Computed values

Q: What does r2SCAN give for BaSrMgTe3 (space group Cmcm) (on the lattice of BaCaMgTe3)?
A: The lowest zone-center optical phonon frequency (negative if imaginary) is 23.34 cm^-1, the mean clamped-ion dielectric constant is 5.782 and the static refractive index n(0) averaged over directions is 2.405.

Task: estimate the PBEsol result for Ir5Pt (space group Cmmm) (+2% biaxial strain in the (001) plane, other dimensions held).
Answer: lowest zone-center optical phonon frequency (negative if imaginary) 93.33 cm^-1